HgIn2Te2 in C2/m / r²SCAN+rVV10 / magnetic moment: 0.00 μB/atom
K2CaY2Se5 in R3m / r²SCAN+rVV10 / magnetic moment: 0.00 μB/atom
CoFe4GeO8 in Imm2 / r²SCAN+U / magnetic moment: 1.07 μB/atom
Na2Sn2Te3 in I2_13 / r²SCAN+rVV10 / magnetic moment: 0.00 μB/atom
Cs2BaS2 in R-3m / r²SCAN+rVV10 / magnetic moment: 0.00 μB/atom
Li2FeO2 in Immm / r²SCAN / magnetic moment: 0.00 μB/atom
Mg2RuB2 in P4/mbm / r²SCAN / magnetic moment: 0.00 μB/atom
MnF2 in P-1 / r²SCAN+U / magnetic moment: 1.11 μB/atom
Ni2Hf2Ta3O13 in Pm / PBE / magnetic moment: 0.00 μB/atom
C4H6S6 in C2 / r²SCAN+D4 / magnetic moment: 0.00 μB/atom
IrPS in Pca21 / PBE / magnetic moment: 0.00 μB/atom
Li2Pt(OH)6 in P312 / r²SCAN+rVV10 / magnetic moment: 0.00 μB/atom
Sc3Ni3AsP2 in P-62m / PBE / magnetic moment: 0.00 μB/atom
CaZnFe4O8 in R3m / r²SCAN / magnetic moment: 0.71 μB/atom
NiTa2S5 in Cmcm / r²SCAN+rVV10 / magnetic moment: 0.00 μB/atom
ZrVF6 in Fm-3m / HSE06 / magnetic moment: 0.00 μB/atom
GdAu4In in F-43m / PBE / magnetic moment: 1.17 μB/atom
CeNi2Si2 in I4/mmm / PBE / magnetic moment: 0.00 μB/atom
LiMnO2 in R-3m / PBE / magnetic moment: 0.00 μB/atom
LaCo3PtBe4 in I4mm / r²SCAN / magnetic moment: 0.00 μB/atom
CaMgIn in Pnma / PBE / magnetic moment: 0.00 μB/atom
CsLiMnTe2 in I-4m2 / r²SCAN / magnetic moment: 0.00 μB/atom
KAgZnTe2 in Cmme / r²SCAN+rVV10 / magnetic moment: 0.00 μB/atom
LaCoRu2B2 in Cmmm / r²SCAN / magnetic moment: 0.00 μB/atom